Formula & Symmetry & Functional & Maximum atomic magnetic moment μ$_{max}$ [μB] & Magnetic polarization J [T] & FM stabilisation energy against the most favourable competing order [meV per magnetic atom] \\
\hline
CrNbO$_4$ & Pbcn & r²SCAN+U & 2.37 & 0.00 & -32 \\